Simulation summary

α-cristobalite SiO2(101) with 4.9 single silanols per nm², etch step (*NH)SiF2(CH3) + HCl(g) → *NH2 + SiClF2(CH3)(g) (HCl breaking the last Si-N back bond), 1.63 nm² cell by r2SCAN+rVV10 (remark: the saddle covers only a later part of the step) -> Si-Cl distance at the transition state (a bond that the reaction forms) 2.16 Å, N-H distance at the transition state (a bond that the reaction forms) 1.02 Å, Cl-H distance at the transition state (a bond that the reaction breaks) 2.39 Å, Si-N distance at the transition state (a bond that the reaction breaks) 2.09 Å